When Au<sub>4</sub>Pt<sub>2</sub>La [I4/mmm, #139] is calculated with r²SCAN, the 450 nm reflectance is 46 %, the 550 nm reflectance is 48 %, the 633 nm reflectance is 57 % and the 650 nm reflectance is 60 %.
When Sr<sub>2</sub>NaIO<sub>6</sub> [P2<sub>1</sub>/c, #14] is calculated with r²SCAN, the I 5p orbital occupancy per atom is 1.4, the band center ε_5p − E<sub>VBM</sub> of occupied I states is -5.53 eV, the O 2p orbital occupancy per atom is 5.1 and the band center ε_2p − E<sub>VBM</sub> of occupied O states is -1.80 eV.
When IrTcYbSi<sub>2</sub> [I-4m2, #119] is calculated with r²SCAN, the density of states at the Fermi level with spin-orbit coupling is 1.62 per eV per atom.
When AlAuNb<sub>2</sub> [I4/mmm, #139] is calculated with r²SCAN, the color coordinate L* is 79, the CIE a* is -1, the color parameter b* is -1 and the C* value in CIELAB color space is 1.
When C<sub>14</sub>H<sub>16</sub>N<sub>8</sub>O<sub>4</sub>Pt [P-1, #2] is calculated with r2SCAN+rVV10 shifted to the HSE06 gap, the refractive index at 589 nm for light polarized at 53° to b is 1.78, the refractive index at 589 nm for light polarized at 37° to b is 1.84 and the refractive index at 589 nm at 8° to the c axis is 2.08.
We ran r2SCAN+rVV10 on Bi2Ge2S5 [P-3m1] and found that its modulus of rigidity is 27.1 GPa, its Young's modulus E is 67.0 GPa, its Poisson ratio is 0.24, its density is 5.75 g/cm3, its bulk modulus of elasticity is 39.4 GPa and its universal anisotropy index A^U is 1.2.
When CuMg<sub>2</sub>Ca<sub>8</sub> [C2/m, #12] is calculated with r²SCAN, the zz component of the Mg electric-field-gradient tensor in its principal axis system is -0.49 ×10²¹ V/m², the η<sub>Q</sub>(Mg) is 0.29, the magnitude of C<sub>Q</sub>(Mg) is 2.35 MHz, the highest-frequency Mg NQR line is 0.695 MHz, the zz component of the Cu electric-field-gradient tensor in its principal axis system is -4.73 ×10²¹ V/m² and the η<sub>Q</sub>(Cu) is 0.53.
We ran r2SCAN+rVV10 on the 119Sn Mössbauer parameters of ordered Cs<sub>2</sub>Sn<sub>0.5</sub>Si<sub>0.5</sub>Se<sub>3</sub> [Cm, #8] and found that its Sn isomer shift δ (vs. CaSnO<sub>3</sub> or SnO<sub>2</sub>) is 1.49 mm/s, its Sn quadrupole splitting is 1.13 mm/s, its zz component of the Sn electric-field-gradient tensor in its principal axis system is -12.3 ×10²¹ V/m² and its η<sub>Q</sub>(Sn) is 0.83.
We ran r2SCAN + SOC on MnNiPtIn [F-43m] and found that its spin magnetisation is 0.89 T.
We ran r²SCAN on In<sub>2</sub>ZnAu [Amm2, #38] and found that its minimum gold–zinc bond distance d<sub>min</sub> is 2.64 angstrom, its minimum zinc–indium bond distance d<sub>min</sub> is 2.72 angstrom and its minimum gold–indium bond distance d<sub>min</sub> is 2.80 angstrom.
We ran r²SCAN on Y2MnGe2 [No. 12] and found that its ρ × λ (worst axis) is 209 ×10⁻¹⁶ Ω m².
We ran r²SCAN on Ga<sub>4</sub>Pt<sub>3</sub>PdLa<sub>2</sub> [P-4m2, #115] and found that its 450 nm reflectance is 46 %, its 550 nm reflectance is 51 %, its 633 nm reflectance is 60 % and its 650 nm reflectance is 61 %.